amorphous SiO2 with 4.1 OH per nm², reaction O-H* + Ir(MeCp)(chd) → O-Ir(chd)* + MeCpH (Ir(MeCp)(chd) = (1,3-cyclohexadiene)(methylcyclopentadienyl)iridium) at a full inhibitor layer of (dimethylamino)trimethylsilane (bound by SiMe3(NMe2) + H* → SiC3H9* + C2H7N; 2.8 per nm²), less one molecule per cell,, 1.45 nm² cell, gas at 10 Pa / transition-state theory on HSE06-D3(BJ)//r2SCAN+rVV10 (remark: not checked against measurements; one patch of a glass that a learned potential made; the slab has a lower form; with estimated vibrations) / log10 of the net rate per site in s⁻¹, ignoring competing reactions (150 °C) -17.5 / log10 of the net rate per site in s⁻¹, ignoring competing reactions (250 °C) -14.3 / log10 of the net rate per site in s⁻¹, ignoring competing reactions (350 °C) -12.2
Si-OH/Ge-H-terminated Si₀.₅Ge₀.₅(100), every dimer having OH on its Si and H on its Ge, on alternate sides of the row, MoCl5 adsorbed on a full inhibitor layer of (dimethylamino)trimethylsilane (bound by SiMe3(NMe2) + H* → SiC3H9* + C2H7N; 3.3 per nm²), less one molecule per cell,, 1.22 nm² slab cell, gas phase at 10 Pa / transition-state theory on r2SCAN+rVV10 (remark: not checked against measurements; an electron may have moved between the precursor and the surface; one random arrangement of the alloy; with estimated vibrations) / log10 of the equilibrium fractional coverage by the intact molecule, ignoring reactions (400 °C) -5.0
wurtzite CoO(0001) with 5.7 bridging OH per nm² (a model of cobalt's native oxide), reaction O-H* + Ru(EtCp)2 → O-Ru(EtCp)* + EtCpH (Ru(EtCp)2 = bis(ethylcyclopentadienyl)ruthenium) at a full inhibitor layer of (dimethylamino)trimethylsilane (bound by SiMe3(NMe2) + H* → SiC3H9* + C2H7N; 2.8 per nm²), 1.40 nm² cell, gas at 10 Pa / transition-state theory on optB88-vdW//r2SCAN+rVV10 (remark: not checked against measurements; from a constrained structure, not a true saddle; this method nearly closes the oxide's gap; with estimated vibrations) / log10 of the rate constant of the reaction from the adsorbed state in s⁻¹ (250 °C) -38.9
amorphous HfO₂ substrate (OH coverage 6.7 nm⁻²) on which Mo(CO)₆ has reacted to give surface-bound Mo(CO)₅ and free CO, reaction Mo(CO)5* + H2 → Mo(CO)4(H2)* + CO, 1.19 nm² slab cell, gas phase at 10 Pa / transition-state theory on ωB97M-V//r2SCAN+rVV10 (remark: not checked against measurements; one patch of a glass that a learned potential made; the ligand could probably leave far faster unaided) / Arrhenius activation energy of the reaction from the adsorbed state (250 °C) 0.99 eV / log10 of the rate constant of the reaction from the adsorbed state in s⁻¹ (250 °C) 5.9 / log10 of the reverse rate constant in s⁻¹ (250 °C) 11.1 / log10 of the reaction probability per collision (250 °C) -7.2
pristine (100) surface of TiN, reaction [C6H6N]* + W(CO)6 → [C6H6N]W(CO)5* + CO at a full inhibitor layer of aniline (bound by aniline → C6H6N* + ½ H2; 4.5 per nm²), 1.78 nm² periodic slab model / optB88-vdW//r2SCAN+rVV10 (remark: not checked against measurements; from a constrained structure, not a true saddle) / transition-state energy (relative to the separated reactants) 5.12 eV
bare Cu(110), reaction Hf(NMe2)4 → C8H23HfN4* + H* (by C-H scission; Hf(NMe2)4 = tetrakis(dimethylamido)hafnium) at a full inhibitor layer of aniline (bound by aniline → C6H6N* + ½ H2; 3.7 per nm²), 1.08 nm² cell / r2SCAN+rVV10 / reacting C-H distance at the transition state 1.85 Å / reacting H-Cu distance at the transition state 1.75 Å / reacting C-Cu distance at the transition state 2.94 Å
bare (111) face of rhodium, reaction Hf(NMe2)4 → C8H23HfN4* + H* (by C-H scission; Hf(NMe2)4 = tetrakis(dimethylamido)hafnium) at a full inhibitor layer of aniline (bound by aniline → C6H6N* + ½ H2; 3.0 per nm²), 0.99 nm² periodic slab model / r2SCAN+rVV10 (remark: r2SCAN+rVV10's magnetism here may be an artefact) / Bader charge of the reacting Rh atom at the transition state -0.01 e / Bader charge of the reacting C atom at the transition state 0.62 e / Bader charge of the reacting H atom at the transition state -0.16 e
bare (110) face of molybdenum, reaction MoO2Cl2 → MoO2Cl2* (between the inhibitors) at a full inhibitor layer of CF3C2H4SH (bound by CF3C2H4SH → C3H4SF3* + ½ H2; 5.9 per nm²), less one molecule per cell,, 1.54 nm² slab cell, gas phase at 10 Pa / transition-state theory on r2SCAN+rVV10 (remark: not checked against measurements; from a constrained structure, not a true saddle; the reference layer relaxed to a lower form; the top may be a constrained point on the way into the layer; with estimated vibrations) / Arrhenius activation energy of the reaction from the adsorbed state (400 °C) 0.59 eV / log10 of the prefactor of the reaction from the adsorbed state in s⁻¹ (400 °C) 12.2 / log10 of the rate constant of the reaction from the adsorbed state in s⁻¹ (400 °C) 7.8 / log10 of the reverse rate constant in s⁻¹ (400 °C) -9.1 / log10 of the reaction probability per collision (400 °C) -6.3